DFT results

| Formula | Symmetry | System | Functional | Remark | Result |
|---|---|---|---|---|---|
| SiH3(NEt2) adsorbed on bare Si(100), with buckled dimers (p(2×2)) | - | coverage 0.85 per nm², reacted: split into SiH3 (on Si) and C4H10N (on Si), 1 Si-N bond opened | rev-vdW-DF2//r2SCAN+rVV10 | the same calculation in r2SCAN+rVV10 missed its lab check; other products may be lower | reactive adsorption energy from the gas (negative if exothermic) -2.45 eV |
| dissociation of adsorbed CO into C* and O* on Rh(111) | - | - | harmonic transition-state theory on optB88-vdW//rev-vdW-DF2 | the same calculation in rev-vdW-DF2 missed its lab check on barriers | log10 of the forward rate constant in s⁻¹ (200 °C) -17.3; log10 of the forward rate constant in s⁻¹ (300 °C) -12.2; log10 of the forward rate constant in s⁻¹ (400 °C) -8.5; log10 of the backward rate constant in s⁻¹ (300 °C, per site at unit coverages) -2.7; log10 of the reaction probability per collision from the gas (300 °C) -11.1 |
| adsorbed tungsten cluster of 6 atoms on clean α-Al2O3(0001) | - | lowest-energy flat-lying configuration | r2SCAN+rVV10 | the flat form isn't level | shortest W-W distance within the cluster 2.33 Å; shortest distance to a surface O atom 2.09 Å; net Bader charge on the cluster 0.42 e; net Hirshfeld spin moment on the cluster 3.2 μB; adhesion energy against the free cluster frozen in this shape (positive if bound) 10.80 eV |
| gaseous V(NH2)3 | - | name: triamidovanadium | ωB97M-V without VV10//ωB97X-D3(BJ) | not checked against measurements | mean static electronic polarizability 10.1 Å³ |
| TaN | P-6m2 | freestanding (0001) thin film (t = 0.72 nm), ordered array of 6.7 oxygen adatoms per nm² on the upper face of 5 atomic layers ending in tantalum on both sides | PBEsol + non-self-consistent spin-orbit coupling on rescaled r2SCAN geometries | a slightly lower magnetic state may exist | density of states at the Fermi level (per atom of the conductor) 0.521 states/(eV atom) |
| amorphous SiOCN containing 11 atomic percent hydrogen (modeled as Si40O40N18C10H14) | - | reaction Si-C + HF → Si-F + H-C of one molecule with one Si-C bond, at one 1.98 Å bond picked for a low transition state, with the attacked Si bonded to 2 O, 1 N and 1 C, and the leaving C to 2 H and 2 Si at angles of 97°, 109° and 140° to the bond, before the molecule comes | r2SCAN+rVV10 | the glass is a bond-switching model | Bader charge of the attacked Si 3.04 e; Bader charge of the leaving C -1.33 e |
| gas-phase dissociation GaH3(PH3)⁺ (in loosely held pieces) → GaH2(PH3) + H⁺ | - | - | ωB97M-V//ωB97X-D3(BJ) | not checked against measurements | dissociation energy at 0 K 8.73 eV |
| hexagonal La2O3 | - | native oxygen interstitial, lowest-energy configuration for each charge state | HSE06 | not checked against measurements | change in formation energy at a hydrostatic volume change of -1.5% (charge -2, Fermi level at the valence band top) 113 meV; change in formation energy at a hydrostatic volume change of +1.5% (charge -2, Fermi level at the valence band top) -122 meV; change in formation energy at -2% biaxial strain in the (001) plane (charge -2, Fermi level at the valence band top) 258 meV; change in formation energy at +2% biaxial strain in the (001) plane (charge -2, Fermi level at the valence band top) -460 meV; change in formation energy at -1% strain under uniaxial stress along [100] in the most favourable orientation (charge -2, Fermi level at the valence band top) -40 meV; change in formation energy at +1% strain under uniaxial stress along [100] in the most favourable orientation (charge -2, Fermi level at the valence band top) -59 meV |
| gas-phase dissociative ionization e⁻ + Si(NHSiMe3) → Si⁺ + NHSiMe3 + 2 e⁻ | - | - | ωB97M-V//ωB97X-D3(BJ) | not checked against measurements | thermochemical threshold energy at 0 K 12.52 eV |
| bare TiN(100) surface | - | (benzene)(1,3-cyclohexadiene)ruthenium adsorbed on a full inhibitor layer of bis(dimethylamino)dimethylsilane (bound by SiMe2(NMe2)2 → SiC4H12N* + C2H6N*; 1.1 per nm²), surface cell area 1.78 nm² | r2SCAN+rVV10 | not checked against measurements; its electronic state is in doubt | molecular adsorption energy (negative if bound) -0.75 eV |
| gas-phase electron-impact dissociative ionization SiHFBr + e⁻ → F⁺ + SiHBr + 2e⁻ | - | - | r2SCAN-D4//ωB97X-D3(BJ) | not checked against measurements | thermochemical threshold energy at 0 K 22.87 eV |
| gas-phase ligand exchange Ru(C2H5)Cp(CO)2 + Al(CH3)3 → Ru(CH3)Cp(CO)2 + Al(C2H5)(CH3)2 | - | - | ωB97X-D3(BJ) | - | Ru-C distance (new bond in the first product) 2.12 Å; Ru-C Mayer bond order (new bond in the first product) 0.94; Hirshfeld charge on the Ru in the first product 0.33 e; Al-C distance (new bond in the second product) 1.96 Å; Al-C Mayer bond order (new bond in the second product) 1.01; Hirshfeld charge on the Al in the second product 0.58 e |